First-principles data

crystal	system	theory	remark	result
dried amorphous SiO2, with strained, exposed Si and 1.4 free OH per nm²	reaction O-H* + SiMe3(NMe2) → O-SiMe3* + HNMe2 (first ligand exchange), 1.45 nm² slab cell	RPBE//r2SCAN+rVV10	not checked against measurements; a more strongly bound state lies off this path; one patch of a glass that a learned potential made	adsorption energy before reaction (negative if bound) 0.21 eV
gaseous TaCl4(NH2)	name: amidotetrachlorotantalum	ωB97M-V//ωB97X-D3(BJ)	-	N 2p share of the orbital emptied by vertical ionization 69 %; Cl 3p share of the orbital emptied by vertical ionization 26 %; Ta 5d share of the orbital emptied by vertical ionization 5 %; root-mean-square radius of the orbital emptied by vertical ionization 1.8 Å